Computed values

formula, space group, theory, result
Cd3I4S2Se, "Pm, no. 6", HSE06, calculated band-gap energy 2.30 eV
CuIrSe3Te, "P2_1, no. 4", HSE06, calculated E_g^dir 0.50 eV